First-principles data

Task: estimate the r2SCAN+D3(BJ)-ATM result for an Ag1 Br4 H2 Rb1(010) slab (I222) (8.1 Å thick film).
Answer: EA 2.46 eV

Q: What does LAK give for Ga1 Ge1 In2 La6 (F222)?
A: The D(E) averaged from about 0.4 eV below to about 0.4 eV above E$_F$ is 0.720 states/eV per atom.

Q: What does HSE06 give for an Al1 Mo1 Ta1 Ti1(110) slab (P4mm) (9.2 Å thick film)?
A: The work function is 4.92 eV.

Task: estimate the r²SCAN result for the neutral copper vacancy (V$_\text{Cu}$) in a sheet of Cl6 Cu2 Sn1 (vs. pure elements, 36 atoms/cell).
Answer: defect formation enthalpy ΔH$_f$ 0.08 eV

Task: estimate the LAK result for SbH4I (P4/nmm).
Answer: electron effective mass m* 1.33 m_0

Task: estimate the SevenNet-0 (machine-learned potential) result for the neutral germanium vacancy (V$_\text{Ge}$) in Ga1 Ge2 Sb1 (I$\bar{4}$2d) (vs. pure elements, 32 atoms/cell).
Answer: defect formation enthalpy ΔH$_f$ 0.79 eV

Task: estimate the HSE06 result for an As2 Pd7 Sb2 Zn1(001) slab (I4/mmm) (14.9 Å thick film).
Answer: work function 4.70 eV

Q: What does BEEF-vdW give for a (11$\bar{2}$0) surface slab of K1 Te2 Zr1 (slab thickness of about 8 Å, surface indexed in the ordered cell)?
A: The computed energy band gap is 0.00 eV.

Q: What does r²SCAN give for Ni substituting for Ru (next to 2 Al, 2 Rh, 4 Ru and 6 Ti) in Ti2Ru3RhAl2 (Pmm2) (1 in 12)?
A: The substitution energy is 0.56 eV.

Task: estimate the HSE06 result for a substitutional gold impurity at the silver site (Au$_\text{Ag}$) in Ag1 In1 (P6/mmm) (1 in every 18 substituted).
Answer: substitution energy -0.37 eV

Q: What does PET-OMat-S (machine-learned potential) give for ordered PbS$_{0.2}$Se$_{0.8}$ (I4/m)?
A: The enthalpy of formation is -0.56 eV/atom.

Q: What does HSE06 give for an Au3 In4 Sn2(100) slab (I$\bar{4}$m2) (4.6 Å thick film) (remark: doubtful: it includes the strain energy of another functional's geometry)?
A: The specific surface energy is 0.60 J/m^2.